We ran DFT-r2SCAN on BaB2S3O13 (Pnma) and found that its E_form is -2.0 eV/atom.

We ran DFT-r2SCAN on MnFe8 (R-3) and found that its E_form is 0.1 eV/atom.

We ran DFT-r2SCAN on SnTaO3 (C2, No. 5) and found that its E_form is -2.4 eV/atom.

When Rb4BiIn(IO3)10 (C2, No. 5) is calculated with r²SCANh, the E_form is -0.7 eV/atom.

We ran DFT-r2SCAN on Tb3Ni6Al2 (Im-3m) and found that its E_form is -0.5 eV/atom.

We ran DFT-r2SCAN on Ba7SrBi16O48 (P-31m, No. 162) and found that its E_form is -1.5 eV/atom.

When La4Bi2Te (I-42d, No. 122) is calculated with r²SCAN+rVV10, the E_form is -1.3 eV/atom.

We ran DFT-r2SCAN on thortveitite-type Mg2As2O7 and found that its E_form is -2.0 eV/atom.

We ran r²SCAN+rVV10 on CaAl2Br8 (C2/m, No. 12) and found that its E_form is -1.5 eV/atom.

When LaRh2Zn4 (P42/mnm, No. 136) is calculated with DFT-r2SCAN, the E_form is -0.5 eV/atom.

We ran DFT-r2SCAN on LaYS3 (P21/m) and found that its E_form is -2.5 eV/atom.

We ran r²SCAN+rVV10 on Nb3SBr7 (P3m1, No. 156) and found that its E_form is -1.2 eV/atom.

When CaB2C2 (I4/mcm, No. 140) is calculated with DFT-r2SCAN, the E_form is -0.4 eV/atom.

When Ti5Fe3 (P4/mmm, No. 123) is calculated with DFT-r2SCAN, the E_form is -0.1 eV/atom.

When YIn3S6 (P21/m, No. 11) is calculated with DFT-r2SCAN, the E_form is -1.1 eV/atom.

We ran r²SCAN+rVV10 on inverse perovskite Ca3TlN and found that its E_form is -0.8 eV/atom.